Compound, Space group, Case, Functional, Result
LaPd5, P6/mmm, (11-21) surface plane, r²SCAN, specific surface energy 1.40 J m-2
Cu5O4, P-1, -, r2SCAN+U, volume 10.8 A^3/atom
Ag2InAlO4, Pbcn, -, r²SCAN, theoretical Eg 1.35 eV
CdH6O12Pb3Zn2, P2_1/c, -, r2SCAN+rVV10, volume 10.0 A^3/atom